Computed values

surface Al(CH$_{3}$)$_{2}$Cl splitting into Al(CH$_{3}$)Cl and CH$_{3}$, all adsorbed, on Al/Ni-terminated NiAl(110) precovered with 8.5 CO per nm², simulation cell of 0.94 nm² in the surface plane by harmonic transition-state theory on RPBE//rev-vdW-DF2 (remark: the barrier may be too high, as the path starts above the reactants' lowest state; may be too fast, as any rise to the separated fragments isn't counted; the reactant is unbound in this method, so this means little) => log10 of the forward rate constant in s⁻¹ (200 °C) 2.0, log10 of the forward rate constant in s⁻¹ (300 °C) 3.8, log10 of the forward rate constant in s⁻¹ (400 °C) 5.1
amorphous In-Ga-Zn oxide (In:Ga:Zn = 3:1:2), O atom (bonded to 3 In and 1 Zn; 3.53 Å from the defect) at an O vacancy holding one H (charge +1; as H on metal; the missing O was bonded to 3 In and 1 Ga; nearest metals Ga at 1.9 Å, In at 2.2 Å, In at 2.3 Å, In at 2.7 Å and Zn at 3.0 Å) by r²SCAN (remark: not checked against measurements; a learned potential made the glass; without the cell's charged background, about 0.2 eV higher per unit of positive charge; with the core hole its sign may differ) => initial-state O 1s binding-energy shift (relative to its element's mean in the defect-free film) 0.25 eV, initial-state O 1s binding-energy shift (relative to the same atom without the defect) 0.04 eV